DFT results

Compound & Space group & System & Theory & Result \\
\hline
CrPt2Pd & P4/mmm & Co substituting for Cr, 1 in 8 & r2SCAN meta-GGA & average DOS within approximately ±0.4 eV of the Fermi level 1.131 states/eV per atom; near-E$_{F}$ spin polarization 35.29 %; net spin magnetic moment per cell 24.66 μB; max. atomic spin moment m$_{s}$ 3.299 μB \\
V$_{3}$Pd$_{2}$ & I4/mmm, #139 & $\mathrm{C_{i}}^{×}$, supercell of 25 atoms & DFT (PBEsol) & average DOS within approximately ±0.4 eV of the Fermi level 0.874 states/eV per atom \\
TiTaIr$_{2}$ & P4/mmm, #123 & $\mathrm{Mo_{Ta}}$, 1 in every 8 substituted & HSE06 hybrid DFT & average DOS within approximately ±0.4 eV of the Fermi level 0.270 states/eV per atom \\
Co$_{6}$Hf$_{2}$ZrSi$_{6}$ & C2/m, #12 & $\mathrm{Fe_{Co}}$ (site 2 of 2), 1 in every 12 substituted & r2SCAN meta-GGA & average DOS within approximately ±0.4 eV of the Fermi level 0.471 states/eV per atom \\
Y$_{2}$Au$_{3}$Ga$_{4}$Al & C222, #21 & $\mathrm{Li_{Ga}}$ (site 3 of 3), 1 in every 12 substituted & DFT (PBEsol) & average DOS within approximately ±0.4 eV of the Fermi level 0.408 states/eV per atom \\
Pt$_{8}$Sb & C2/m, #12 & - & WC & average DOS within approximately ±0.4 eV of the Fermi level 0.954 states/eV per atom \\
PbSn2HgTe4 & P2/m & In substituting for Sn (site 2 of 2), 12.5% In & HSEsol & average DOS within approximately ±0.4 eV of the Fermi level 0.262 states/eV per atom \\
CoAl$_{6}$Si$_{2}$ & P31m, #157 & $\mathrm{Ni_{Si}}$, 1 in every 12 substituted & rMS-RPBEl & average DOS within approximately ±0.4 eV of the Fermi level 0.267 states/eV per atom \\
NbRh$_{2}$Pt & P4/mmm, #123 & $\mathrm{V_{Pt}}^{×}$, supercell of 32 atoms & mBEEF & average DOS within approximately ±0.4 eV of the Fermi level 0.557 states/eV per atom \\
Ba$_{2}$As & Pnma, #62 & $\mathrm{Si_{As}}$, 1 in every 8 substituted & r2SCAN+SOC & average DOS within approximately ±0.4 eV of the Fermi level 0.691 states/eV per atom \\
Mg$_{3}$Y$_{3}$CuGe$_{2}$ & P$\bar{6}$2m, #189 & $\mathrm{H_{i}}^{×}$, supercell of 27 atoms & DFT-LDA & average DOS within approximately ±0.4 eV of the Fermi level 0.397 states/eV per atom \\
Co3Ni5 & Pmm2 & neutral Co vacancy (site 1 of 3), 32-atom cell & r2SCAN+rVV10 & average DOS within approximately ±0.4 eV of the Fermi level 1.051 states/eV per atom; near-E$_{F}$ spin polarization -73.55 %; max. atomic spin moment m$_{s}$ 2.046 μB \\
Sc$_{4}$ZnN$_{3}$ & P6$_{3}$/mmc, #194 & $\mathrm{Y_{Sc}}$ (6-fold site), Y doping level: 12.5% & DFT-LDA & average DOS within approximately ±0.4 eV of the Fermi level 0.434 states/eV per atom \\
Sc$_{2}$AsTe & P6$_{3}$/mmc, #194 & - & DFT (PBEsol) & average DOS within approximately ±0.4 eV of the Fermi level 0.451 states/eV per atom \\
La2Zn4Ga3Sn & P-4m2 & neutral B interstitial, 30-atom cell & DFT-LDA & average DOS within approximately ±0.4 eV of the Fermi level 0.329 states/eV per atom \\
La$_{2}$Pt$_{3}$InGa$_{4}$ & P$\bar{4}$m2, #115 & - & BEEF-vdW & average DOS within approximately ±0.4 eV of the Fermi level 0.582 states/eV per atom \\
CoNiCu$_{2}$ & R3m, #160 & - & SOGGA & average DOS within approximately ±0.4 eV of the Fermi level 0.878 states/eV per atom; near-E$_{F}$ spin polarization -57.57 %; max. atomic spin moment m$_{s}$ 1.619 μB \\
YScCSe & P6$_{3}$mc, #186 & $\mathrm{V_{Se}}^{×}$, supercell of 32 atoms & DFT-LDA & average DOS within approximately ±0.4 eV of the Fermi level 0.272 states/eV per atom \\
Au$_{8}$Ge & I4/mmm, #139 & - & DFT-LDA & average DOS within approximately ±0.4 eV of the Fermi level 0.337 states/eV per atom \\
Ba$_{2}$AgCu & Pmc2$_{1}$, #26 & $\mathrm{Sr_{Ba}}$ (next to 4 Ag and 3 Cu), 1 in every 16 substituted & r2SCAN+SOC & average DOS within approximately ±0.4 eV of the Fermi level 0.668 states/eV per atom \\
4Hc-tantalum diselenide & P6$_{3}$mc, #186 & $\mathrm{Ge_{Se}}$ (site 2 of 4), Ge doping level: 12.5% & mBEEF & average DOS within approximately ±0.4 eV of the Fermi level 0.604 states/eV per atom \\
La$_{8}$AsP$_{3}$Te$_{4}$ & R$\bar{3}$m, #166 & - & DFT (PBEsol) & average DOS within approximately ±0.4 eV of the Fermi level 0.413 states/eV per atom \\
Mg$_{3}$Zn$_{8}$Ga & Cm, #8 & $\mathrm{V_{Zn}}^{×}$ (site 4 of 6), supercell of 36 atoms & DFT (PBEsol) & average DOS within approximately ±0.4 eV of the Fermi level 0.298 states/eV per atom \\
TaNb$_{4}$Ge$_{3}$ & I4/mcm, #140 & - & rev-vdW-DF2 & average DOS within approximately ±0.4 eV of the Fermi level 0.546 states/eV per atom \\